First-principles data

Bi2S2Te (R-3m, rhombohedral) by rVV10 → directional harmonic mean hole mass ⟨1/m_h*⟩⁻¹ 0.584 m_0, Hill-averaged shear modulus G_H 20.50 GPa, E_Hill 52.00 GPa, elastic stiffness constant C11 79.16 GPa, elastic stiffness constant C12 27.51 GPa
RbAgZnS2 (Cmme, orthorhombic) by DFT (PBEsol) → directional harmonic mean hole mass ⟨1/m_h*⟩⁻¹ 0.576 m_0